Simulation summary

SiO2(101) surface (α-cristobalite) bearing 4.9 OH/nm² as single silanols, reaction O-Sb(NMe2)2* + H2S → O-Sb(NMe2)(SH)* + HNMe2 (co-reactant's ligand exchange; following O-H* + Sb(NMe2)3 → O-Sb(NMe2)2* + HNMe2; the grafted Sb is bonded to one O of the surface), 1.63 nm² cell by r2SCAN+rVV10 (remark: this method missed its lab check on barriers) => activation barrier relative to the adsorbed state 0.30 eV, transition-state energy relative to the separated reactants -0.15 eV, reverse activation energy from the adsorbed products 0.73 eV, energetic span of the reaction path, desorption included (largest rise from any state to a later one) 0.47 eV